Calculated properties

| Crystal | Space group | Functional | Remark | Result | experimental value |
|---|---|---|---|---|---|
| La6OsBi2 | P-62m | r2SCAN+rVV10 | - | ΔE_f -0.65 eV atom⁻¹ | - |
| Cs₂HfP₂ | No. 72 | hybrid DFT (HSE06) | - | calculated E_g^dir 1.46 eV | - |
| Sc₂Se₃ | No. 70 | diffusion Monte Carlo on cohesion (with LDA's fixed nodes) | - | E_coh (DMC) 4.99 eV atom⁻¹ | cohesive energy = 4.91 eV per atom (heats of formation) |
| HfTaCo₂ | No. 225 | DFT-PBEsol | metallic, and in good metals electrons carry most of the heat | Debye sound velocity 2.25 km s⁻¹; max. P-wave velocity V_P over all directions 4.52 km s⁻¹; slowest speed of sound in any crystal direction 1.93 km s⁻¹; polycrystalline specific acoustic impedance ρv_L 60.9 MRayl; minimum lattice thermal conductivity at 300 K (Cahill model) 0.73 W m⁻¹ K⁻¹ | - |
| HfPtCu | No. 62 | the learned potential PET-MAD, at its own relaxed structure and not DFT's | - | volume after relaxation with a machine learning potential 16.21 Å³ per atom; MLIP formation energy (MLIP-relaxed structures) -0.775 eV atom⁻¹; energy relative to competing phases from a machine-learning potential at its own optimized geometries 47 meV atom⁻¹ | - |
| CsCrP2S7 | C2 | DFT (r2SCAN) | - | ρ 2.72 g/cm³; energy relative to the most stable decomposition products -24 meV atom⁻¹; cohesive energy per atom 3.62 eV atom⁻¹ | - |
| HfNb₂B₂C | No. 65 | DFT (r2SCAN) | - | mean atomic volume 12.0 Å³ per atom | - |
| Ge₅B₂O₉Te₄ | No. 1 | DFT-PBE | - | mean atomic volume 35.9 Å³ per atom | - |